Computed values

methyl-functionalized amorphous SiO2 (model of SiOCH) with 2.8 Si-CH3/nm² and 1.4 OH/nm², HfCl4 adsorbed on a full inhibitor layer of butylphosphonic acid (bound by BuPO3H2 + OH* → PC4H10O3* + H2O; 0.7 per nm²), 1.45 nm² cell by r2SCAN+rVV10 (remark: not checked against measurements; one patch of a glass that a learned potential made; the slab may have a lower form) → molecular adsorption energy, E(surface + molecule) − E(surface) − E(molecule) -1.66 eV
COH* on tetragonal MoSi2(110) (Mo/Si termination) by RPBE//rev-vdW-DF2 (remark: the same calculation in rev-vdW-DF2 missed its lab check) → formation energy relative to CH4(g), H2O(g) and H2(g) 1.86 eV
amorphous indium zinc oxide with an atomic In:Zn ratio of 1:1, 12 O atoms (those within 4 Å of the defect) at interstitial H (charge -1; as H on metal; nearest metals In at 1.8 Å, In at 2.0 Å, In at 2.9 Å, In at 2.9 Å and In at 3.0 Å) by DFT (r2SCAN) (remark: not checked against measurements; a learned potential made the glass; usually not the lowest form at this charge; without the cell's charged background, about 0.2 eV higher per unit of positive charge) → site-averaged initial-state O 1s CLBE shift relative to the same sites without the defect -0.09 eV
NiAl(110) slab, initially bare, with O surface coverage of 13.0 atoms per square nanometre, reaction O(g) → O(surface), 0.92 nm² cell by r2SCAN+rVV10 (remark: this method missed its lab check; a rebuilt layer, which a real surface needn't reach; r2SCAN+rVV10's magnetism here may be an artefact) → average reaction energy from zero to this coverage -6.87 eV